{"compound": "cubic Ta (tantalum)", "space_group": "Im-3m", "observed": "shear modulus = 69 GPa (0 K), Young's modulus = 185.7 GPa (bcc), C11 = 260.9 GPa (single crystal, 300 K, adiabatic), C12 = 161 GPa (single crystal, 300 K)", "method": "r²SCAN", "electronic density of states near the Fermi level (within about 0.2 eV) [states/eV per atom]": 1.267, "average v_F [10⁵ m/s]": 6.116, "VRH shear modulus G [GPa]": 63.49, "Young's modulus (Voigt–Reuss–Hill average) [GPa]": 172.3, "elastic tensor component C11 [GPa]": 269.0, "elastic tensor component C12 [GPa]": 166.2}
{"compound": "tetragonal Cd5SeTe4", "space_group": "I4/mmm", "system": "under uniaxial strain of +2% in the [110] direction", "method": "r²SCAN", "electronic density of states near the Fermi level (within about 0.2 eV) [states/eV per atom]": 0.359}
{"compound": "trigonal CuGaSSe", "space_group": "P3m1", "system": "biaxial ε_∥ = -1%, (11-20) plane", "method": "GGA-PBE", "electronic density of states near the Fermi level (within about 0.2 eV) [states/eV per atom]": 0.259, "average v_F [10⁵ m/s]": 2.426, "energy relative to the unstrained structure [meV per atom]": 1.357, "mean in-plane stress σ_∥ (positive = tensile) [GPa]": -0.951}
{"compound": "tetragonal NbO2 (niobium dioxide)", "space_group": "I41/amd", "system": "biaxial ε_∥ = +3%, (001) plane", "method": "GGA-PBEsol", "electronic density of states near the Fermi level (within about 0.2 eV) [states/eV per atom]": 0.315, "energy relative to the unstrained structure [meV per atom]": 41.55, "mean in-plane stress σ_∥ (positive = tensile) [GPa]": 17.84}
{"compound": "KIn2CAs", "space_group": "P4mm", "method": "r²SCAN", "remark": "doubtful", "electronic density of states near the Fermi level (within about 0.2 eV) [states/eV per atom]": 0.122}
{"compound": "hexagonal In2Bi", "space_group": "P6/mmm", "method": "r²SCAN", "remark": "doubtful", "electronic density of states near the Fermi level (within about 0.2 eV) [states/eV per atom]": 0.392}
{"compound": "trigonal CdSiNCl", "space_group": "P3m1", "method": "rev-vdW-DF2", "electronic density of states near the Fermi level (within about 0.2 eV) [states/eV per atom]": 0.282}
{"compound": "tetragonal CdCuO2", "space_group": "P4/mmm", "method": "GGA-PBE", "electronic density of states near the Fermi level (within about 0.2 eV) [states/eV per atom]": 0.195, "average v_F [10⁵ m/s]": 6.155, "VRH shear modulus G [GPa]": 47.20, "Young's modulus (Voigt–Reuss–Hill average) [GPa]": 126.9, "elastic tensor component C11 [GPa]": 280.9, "elastic tensor component C12 [GPa]": 166.5}
{"compound": "AlB2-type niobium diboride", "space_group": "P6/mmm", "method": "r²SCAN", "electronic density of states near the Fermi level (within about 0.2 eV) [states/eV per atom]": 0.338, "average v_F [10⁵ m/s]": 8.287}
{"compound": "cubic MoNiSi", "space_group": "F-43m", "method": "GGA-PBEsol", "electronic density of states near the Fermi level (within about 0.2 eV) [states/eV per atom]": 1.074, "average v_F [10⁵ m/s]": 2.079, "spin polarisation of the electronic states near the Fermi level [%]": 19.01, "maximum local spin moment [μB]": 0.903}
{"compound": "orthorhombic WMo4", "space_group": "Fmmm", "system": "under +5.4% shear between [001] and [010]", "method": "GGA-PBEsol", "electronic density of states near the Fermi level (within about 0.2 eV) [states/eV per atom]": 0.615, "energy relative to the unstrained structure [meV per atom]": 21.73, "shear stress [GPa]": 8.336}
{"compound": "monoclinic W4MoN5", "space_group": "Cm", "system": "12 GPa", "method": "r²SCAN", "electronic density of states near the Fermi level (within about 0.2 eV) [states/eV per atom]": 0.494}
{"compound": "orthorhombic MnFeP2", "space_group": "Pmn21", "system": "under +6.75% shear between [001] and [100]", "method": "GGA-PBEsol", "electronic density of states near the Fermi level (within about 0.2 eV) [states/eV per atom]": 0.629, "spin polarisation of the electronic states near the Fermi level [%]": -49.74, "maximum local spin moment [μB]": 0.734, "energy relative to the unstrained structure [meV per atom]": 25.00, "shear stress [GPa]": 10.60}
{"compound": "delta′-niobium nitride", "space_group": "P63/mmc", "method": "GGA-PBE", "electronic density of states near the Fermi level (within about 0.2 eV) [states/eV per atom]": 0.205, "average v_F [10⁵ m/s]": 4.490, "total energy with respect to the NaCl-type structure [meV per atom]": -152.8}
{"compound": "Sr2FeVO6", "space_group": "P4/mmm", "method": "PW91", "electronic density of states near the Fermi level (within about 0.2 eV) [states/eV per atom]": 0.270, "spin polarisation of the electronic states near the Fermi level [%]": -32.99, "maximum local spin moment [μB]": 2.646}
{"compound": "B2 LuAu", "space_group": "Pm-3m", "system": "-3% biaxial strain in the (111) plane, other dimensions held", "method": "GGA-PBE", "electronic density of states near the Fermi level (within about 0.2 eV) [states/eV per atom]": 0.473, "average v_F [10⁵ m/s]": 7.342, "energy relative to the unstrained structure [meV per atom]": 30.11, "mean in-plane stress σ_∥ (positive = tensile) [GPa]": -7.684}
{"compound": "FeSe (iron selenide)", "system": "2D sheet", "method": "GGA-PBEsol", "remark": "doubtful", "electronic density of states near the Fermi level (within about 0.2 eV) [states/eV per atom]": 0.680}
{"compound": "cubic ScAg3C", "space_group": "Pm-3m", "method": "revPBE+SOC", "electronic density of states near the Fermi level (within about 0.2 eV) [states/eV per atom]": 0.808}
{"compound": "tetragonal CdSnTe2", "space_group": "P4mm", "method": "LDA", "electronic density of states near the Fermi level (within about 0.2 eV) [states/eV per atom]": 0.400, "average v_F [10⁵ m/s]": 4.664}
{"compound": "hexagonal CdTe (cadmium telluride)", "space_group": "P63/mmc", "method": "GGA-PBE", "electronic density of states near the Fermi level (within about 0.2 eV) [states/eV per atom]": 0.218, "average v_F [10⁵ m/s]": 4.461}
{"compound": "Cu2Mn2PAs", "space_group": "P4mm", "method": "GGA-PBEsol", "electronic density of states near the Fermi level (within about 0.2 eV) [states/eV per atom]": 0.331, "maximum local spin moment [μB]": 2.787}
{"compound": "monoclinic Se (selenium)", "space_group": "C2/m", "method": "GGA-PBEsol", "remark": "doubtful: the k-mesh, or the interpolation on it, may be too coarse", "electronic density of states near the Fermi level (within about 0.2 eV) [states/eV per atom]": 0.157}
{"compound": "AlWNb", "space_group": "Imm2", "system": "at 16 GPa", "method": "r²SCAN", "electronic density of states near the Fermi level (within about 0.2 eV) [states/eV per atom]": 0.336, "average v_F [10⁵ m/s]": 5.296}
{"compound": "orthorhombic Ru3Ir", "space_group": "Pmm2", "system": "biaxial ε_∥ = +0.75%, (010) plane", "method": "r²SCAN", "electronic density of states near the Fermi level (within about 0.2 eV) [states/eV per atom]": 0.793, "average v_F [10⁵ m/s]": 5.934, "energy relative to the unstrained structure [meV per atom]": 3.337, "mean in-plane stress σ_∥ (positive = tensile) [GPa]": 5.286}